CePt2Sn2 [P4/nmm] | PBE | formation energy -0.78 eV/atom
Se2SnTl2 [P-3m1, trigonal] | r2SCAN+rVV10 | shear modulus 14.4 GPa | Young's modulus 36.9 GPa
Al3CoEuSi [Cmcm, orthorhombic] | r²SCAN | density 5.20 g/cm³ | cohesive energy 4.11 eV/atom | states at Fermi level 0.382 per eV per atom
As2CdLaLi [P3m1, trigonal] | HSE06 | theoretical least direct gap 1.56 eV
AlFeNi2 [Fm-3m, cubic] | r²SCAN | theoretical band gap 0.00 eV
Bi2CdEu [I4/mmm, tetragonal] | r²SCAN | largest atomic moment 6.91 μB | magnetisation 0.00 T | size of the spin polarisation at Fermi level 0.0 % | lead of parallel spins over the best other order -10 meV per magnetic atom
Bi3I2NaO10 [P1, triclinic] | PBE | formation energy -0.89 eV/atom
Tl6SBr4 [P4/mnc] | DD-r2SCANH with spin-orbit coupling | theoretical band gap 2.33 eV
AuLaPt [Pmma, orthorhombic] | r2SCAN+rVV10 | formation energy -0.96 eV/atom
lithium iron(III) oxide (LiFeO2) [I-42d, tetragonal] | r²SCAN | density 3.63 g/cm³ | energy above competing phases 8 meV/atom | cohesive energy 4.91 eV/atom; vs experimental value: LiFeO2 (cubic, Fm-3m): density 4.368 g/cm³ (single crystal)
Yb2Pt [Fddd] | PBE | net magnetic moment 0.00 μB/atom
tantalum monoboride (TaB) [I41/amd, tetragonal] | PBE | shear modulus 201 GPa | Young's modulus 489 GPa